Calculated properties

When Ca3LaV4O12 (Pm) is calculated with r2SCAN+U, the Drude plasma frequency is 1.74 eV, the root-mean-square Fermi velocity is 3.94 ×10⁵ m/s, the ρ0 × λ is 63.6 ×10⁻¹⁶ Ω m², the min. plasma freq. is 0.03 eV, the max. plasma freq. is 2.19 eV and the product of bulk resistivity and mean free path (ρ0λ) along the optimal axis is 40.2 ×10⁻¹⁶ Ω m².